Pm-3m FeCo(110) on Fddd Ag2SO4(011) by r2SCAN+rVV10 → minimum interfacial distance 2.01 Å, interface dipole Δ 0.200 eV
Fm-3m TiN(100) on R-3m KSmS2(0001), fit 2 by r2SCAN+rVV10 → minimum interfacial distance 3.11 Å, interface dipole Δ 0.619 eV
Ta5Ge3(110)/GaAsO4(01-12) interface by r2SCAN+rVV10 → minimum interfacial distance 1.99 Å
LaCu2(10-11)/KF(100) interface by r2SCAN+rVV10 → minimum interfacial distance 2.60 Å, interface dipole Δ 2.91 eV
P-3m1 CaMg2Sb2(0001) on P3221 SiO2(01-11), fit 2 by r2SCAN+rVV10 → minimum interfacial distance 1.85 Å
RuAl(100)/tetragonal GeO2(100) interface, lattice match 2 by r2SCAN+rVV10 → minimum interfacial distance 1.84 Å, interface dipole Δ -2.93 eV
VRh3(110)/perovskite CaSnO3(100) interface by r2SCAN+rVV10 → minimum interfacial distance 1.76 Å, interface dipole Δ -0.616 eV
SnS(100)/trigonal SiO2(10-10) interface by r2SCAN+rVV10 → minimum interfacial distance 1.99 Å